First-principles data

| Formula | Symmetry | System | Theory | Remark | Result |
|---|---|---|---|---|---|
| Ga2O3 | - | K migration by the interstitial mechanism, β-phase, charge +1 | r2SCAN | this method missed its lab check | activation energy for migration along [0 1 0] 0.39 eV |
| Si2N2O | - | Ag migration by the interstitial mechanism, orthorhombic, charge 0, unpaired electrons: 1 | RPA+ on r2SCAN's orbitals | The program warned of lost_moment; this method missed its lab check | activation energy for migration along [0 0 1] 0.51 eV |
| ZnO | - | Si migration by the vacancy mechanism, wurtzite, on Zn's site, paired with a vacancy of Zn, charge 0 | CCSD(T) embedded in RPA+ | this method missed its lab check | hopping barrier within the (0 0 1) plane 2.67 eV |
| YOF | R-3m | Hf migration by the vacancy mechanism, rhombohedral, on Y's site, paired with a vacancy of Y, charge -2 | HSE06 | - | barrier to migration along the (0 0 1) plane 3.00 eV; highest solute-jump saddle-point energy E_sp 2.96 eV |
| SiGe | - | F migration by the interstitial mechanism, ordered zinc-blende, charge +1 | RPA+ on HSE06's orbitals | At the lowest form or the saddle a carrier is only weakly bound, and spreads over much of the supercell; The program warned of gap_may_close; not checked against measurements | E_m (3D) 1.25 eV |
| GaSb | - | tin interstitial migration, doubly positive | RPA+ on HSE06's orbitals | The program warned of gap_may_close | E_m (3D) 1.42 eV |
| ZnGaInO4 | - | iron interstitial migration, ordered crystalline, triply positive, unpaired electrons: 5 | HSE06 | this method missed its lab check | activation energy for migration along [0 1 0] 1.17 eV |
| AlN | - | Hf migration by the vacancy mechanism, wurtzite, on Al's site, paired with a vacancy of Al, charge -2 | HSE06 | this method missed its lab check | E_m (3D) 2.93 eV |
| rhombohedral Zn4CdSe5 | #160 | selenium interstitial migration, path: the easiest | r2SCAN on a learned potential's paths | - | diffusion barrier 0.23 eV |
| tetragonal PtK2Cl4 | #123 | V_K migration, ion charge: 1, path: the easiest | r2SCAN+rVV10 on a learned potential's paths | - | diffusion barrier 0.58 eV |
| hexagonal Si3N4 | #176 | tantalum interstitial migration, β-phase, doubly positive, unpaired electrons: 3 | r2SCAN | - | migration barrier E_m in the [0 0 1] direction 1.79 eV |
| tetragonal CoBa2Ge2O7 | #113 | barium interstitial migration, ion charge: 2, path: the easiest | r2SCAN+U on a learned potential's paths | - | diffusion barrier 0.74 eV |
| SiC | - | vacancy-assisted diffusion of substitutional gallium on silicon sites, 4H, singly negative, unpaired electrons: 2 | RPA+ on HSE06's orbitals | The program warned of gap_may_close and lost_moment; this method missed its lab check | hopping barrier within the (0 0 1) plane 5.50 eV |
| orthorhombic YF3 | #62 | hafnium interstitial migration, orthorhombic, net charge +4 | HSE06 | The lowest form's or the saddle's largest moves, in the smaller cell and then in HSE06, add up to over 0.8 Å, so HSE06's value is less sure | migration barrier E_m in the [0 1 0] direction 1.58 eV |
| cubic ZnS | #216 | lithium interstitial migration, zinc-blende, singly positive | r2SCAN | - | E_m (3D) 0.59 eV |
| BN | - | chlorine interstitial migration, hexagonal, singly negative | RPA+ on r2SCAN's orbitals | this method missed its lab check | hopping barrier within the (0 0 1) plane 0.25 eV |